When CoFe₂S₃ (space group Imm2, #44) (gap: own, wavelength: 193, period: 100, width: 30, height: 150) is calculated with Meep, on r2SCAN, the wire grid polarizer contrast ratio at 193 nm is 38.1 dB and the optical transmission through the wire-grid polarizer (WGP) at 193 nm is 29 %.

When NaGe₃N₄ (space group Pbca, #61) is calculated with Meep, on r2SCAN+rVV10 with the gap of HSE06, the wire grid polarizer contrast ratio at 193 nm is 34.0 dB and the optical transmission through the wire-grid polarizer (WGP) at 193 nm is 23 %.

We ran Meep, on r2SCAN with the gap of HSE06 on CaBiO₂Cl (space group Pnma, #62) and found that its wire grid polarizer contrast ratio at 193 nm is 26.9 dB and its optical transmission through the wire-grid polarizer (WGP) at 193 nm is 29 %.

We ran Meep, on r2SCAN on DyYNi3P3O (space group P4/nmm) and found that its wire grid polarizer contrast ratio at 193 nm is 37.3 dB and its optical transmission through the wire-grid polarizer (WGP) at 193 nm is 26 %.

When MgNi₂Sc₇ON₇H₂ (space group Pmmm, #47) is calculated with Meep, on r2SCAN, the wire grid polarizer contrast ratio at 193 nm is 32.4 dB and the optical transmission through the wire-grid polarizer (WGP) at 193 nm is 27 %.

When Zn₇InCrSn₃ON₁₁ (space group Pmn2₁, #31) (gap: HSE06, wavelength: 193, period: 100, width: 30, height: 150) is calculated with Meep, on r2SCAN with the gap of HSE06, the wire grid polarizer contrast ratio at 193 nm is 60.9 dB and the optical transmission through the wire-grid polarizer (WGP) at 193 nm is 28 %.

When KGaS2 (space group C2/c) is calculated with Meep, on r2SCAN with the gap of HSE06, the wire grid polarizer contrast ratio at 193 nm is 38.0 dB and the optical transmission through the wire-grid polarizer (WGP) at 193 nm is 21 %.

We ran Meep, on r2SCAN+U with the gap of HSE06 on Cu₂TaNbO₆ (space group C2, #5) and found that its wire grid polarizer contrast ratio at 193 nm is 44.3 dB and its optical transmission through the wire-grid polarizer (WGP) at 193 nm is 28 %.

We ran Meep, on r2SCAN+rVV10 on Cu₃GeS₄ (space group P4̄3m, #215) and found that its wire grid polarizer contrast ratio at 193 nm is 31.8 dB and its optical transmission through the wire-grid polarizer (WGP) at 193 nm is 26 %.

When Ba₄InO (space group Cmcm, #63) is calculated with Meep, on r2SCAN, the wire grid polarizer contrast ratio at 193 nm is -0.4 dB and the optical transmission through the wire-grid polarizer (WGP) at 193 nm is 13 %.

When Fe₅TiO₉ (space group Cc, #9) is calculated with Meep, on r2SCAN with the gap of HSE06, the wire grid polarizer contrast ratio at 193 nm is 31.7 dB and the optical transmission through the wire-grid polarizer (WGP) at 193 nm is 28 %.

We ran Meep, on r2SCAN+U with the gap of HSE06 on Cu₅ZnTi₄Ta₄O₂₄ (space group P222, #16) and found that its wire grid polarizer contrast ratio at 193 nm is 53.3 dB and its optical transmission through the wire-grid polarizer (WGP) at 193 nm is 28 %.

We ran Meep, on r2SCAN+rVV10 with the gap of HSE06 on CuGe₃N₄ (space group Aea2, #41) and found that its wire grid polarizer contrast ratio at 193 nm is 34.3 dB and its optical transmission through the wire-grid polarizer (WGP) at 193 nm is 24 %.

We ran Meep, on r2SCAN with the gap of HSE06 on GeNBr (space group Pca2₁, #29) and found that its wire grid polarizer contrast ratio at 193 nm is 21.3 dB and its optical transmission through the wire-grid polarizer (WGP) at 193 nm is 37 %.

We ran Meep, on r2SCAN with the gap of HSE06 on CaGeN2 (space group Pca21) and found that its wire grid polarizer contrast ratio at 193 nm is 36.8 dB and its optical transmission through the wire-grid polarizer (WGP) at 193 nm is 22 %.

We ran Meep, on r2SCAN with the gap of HSE06 on GaVO4 (space group Cmcm) and found that its wire grid polarizer contrast ratio at 193 nm is 30.9 dB and its optical transmission through the wire-grid polarizer (WGP) at 193 nm is 25 %.

When wolframite-type GaNbO₄ (gap: HSE06, wavelength: 193, period: 100, width: 30, height: 150) is calculated with an index that was given by hand (remark: with an index that was given by hand), the wire grid polarizer contrast ratio at 193 nm is 53.8 dB, the optical transmission through the wire-grid polarizer (WGP) at 193 nm is 27 %, the thin-film refractive index (n) at λ = 193 nm is 2.22 and the imaginary part of the film's refractive index at 193 nm is 1.19.

We ran Meep, on r2SCAN with the gap of HSE06 on La₂Pd₂O₅ (space group P4₂/m, #84) and found that its wire grid polarizer contrast ratio at 193 nm is 33.9 dB and its optical transmission through the wire-grid polarizer (WGP) at 193 nm is 29 %.

We ran Meep, on r2SCAN on Ni₂AlB₂ (space group Cmmm, #65) (gap: HSE06, wavelength: 193, period: 100, width: 30, height: 150) and found that its wire grid polarizer contrast ratio at 193 nm is 27.0 dB and its optical transmission through the wire-grid polarizer (WGP) at 193 nm is 29 %.

When Cs₄PrDy₂BiS₈ (space group C2/m, #12) is calculated with Meep, on r2SCAN with the gap of HSE06, the wire grid polarizer contrast ratio at 193 nm is 45.7 dB and the optical transmission through the wire-grid polarizer (WGP) at 193 nm is 28 %.

We ran Meep, on r2SCAN with the gap of HSE06 on CaY₂ReIrH₁₂ (space group R3m, #160) (gap: HSE06, wavelength: 193, period: 100, width: 30, height: 150) and found that its wire grid polarizer contrast ratio at 193 nm is 39.6 dB and its optical transmission through the wire-grid polarizer (WGP) at 193 nm is 16 %.

When Mg₁₉Zn₈N₁₈ (space group I4/mmm, #139) (gap: HSE06, wavelength: 193, period: 100, width: 30, height: 180) is calculated with Meep, on r2SCAN with the gap of HSE06, the wire grid polarizer contrast ratio at 193 nm is 52.1 dB and the optical transmission through the wire-grid polarizer (WGP) at 193 nm is 22 %.

We ran Meep, on r2SCAN on Hf₃CN (space group R3m, #160) and found that its wire grid polarizer contrast ratio at 193 nm is 29.8 dB and its optical transmission through the wire-grid polarizer (WGP) at 193 nm is 27 %.